| Crystal | Symmetry | Case | Functional | Theoretical E$_g$^dir [eV] |
|---|---|---|---|---|
| MgCd4S4Te | I-4m2 | (100) surface, 8.6 Å film | HSE06 | 1.953 |